Computed values

HSE06 on r²SCAN+rVV10 geometries predicts that a free-standing (110) slab of tetragonal (P42/nmc) HfO<sub>2</sub> with 8 cation layers (both surfaces with 2 × (2 F in place of one O) per 26 Å² cell each, indexed to a 3.6 Å × 3.6 Å × 5.2 Å cell) (remark: this method missed its lab check; it may have no barrier to the lower form; only metastable; the k-mesh can miss a band edge) has a depth of the bulk valence band maximum below the higher of the two surface vacuum levels of 8.97 eV and an IP (bulk VBM, lower-vacuum-level side) of 8.94 eV.

r²SCAN+rVV10 gives a free-standing (101) film of 8 cation layers cut from polar orthorhombic (Pca21) ZrO2 (polar axis c, at +3% biaxial strain, with 1 × (OH⁻ added on the positive face and H⁺ added on the negative face) per 39 Å² cell) (remark: not checked against measurements; sensitive to the arrangement of H; the k-mesh can miss a band edge) an ionization energy at the positive polar face of 7.04 eV, an E<sub>vac</sub> − E<sub>VBM</sub> at the negative polar surface of 5.48 eV, an electron affinity (EA) on the face with positive polarisation charge of 3.55 eV, an EA of the negatively polarized surface of 1.99 eV and a calculated energy gap (counting any surface states) of 3.49 eV.